Simulation summary

Sr6SnO8 in Fm-3m, Mn on Sn's site, in the growth that favours it most | r2SCAN with HSE06 band edges (remark: further charges may be stable) | E_form at the VBM (q = +3) 0.19 eV | E_form at the VBM (q = +2) -0.13 eV | E_form at the VBM (q = +1) 0.29 eV | E_form at the VBM (q = 0) 1.09 eV
MgGaAlTe2Se2 in C2 | r2SCAN+rVV10 | one-dimensional r.m.s. amplitude of vibration of magnesium atoms at 298 K 0.129 Å | one-dimensional r.m.s. amplitude of vibration of gallium atoms at 298 K 0.111 Å | one-dimensional r.m.s. amplitude of vibration of aluminum atoms at 298 K 0.113 Å | one-dimensional r.m.s. amplitude of vibration of tellurium atoms at 298 K 0.113 Å | one-dimensional r.m.s. amplitude of vibration of selenium atoms at 298 K 0.113 Å
Hg₂MgS₃ in Imm2, interstitial Hg, at the chemical potential limit most favorable to the defect | r2SCAN+rVV10 with HSE06 band edges (remark: further charges may be stable) | formation energy with the Fermi level at midgap 0.61 eV
Ni2Pt5Cu2 in C2/m | r2SCAN | Ni quadrupolar asymmetry parameter ηQ 0.41